Simulation summary

We ran WC on rhombohedral KSbSe2 [#166] (remark: doubtful: it includes the strain energy of another functional's geometry) and found that its E_f is -0.68 eV per atom.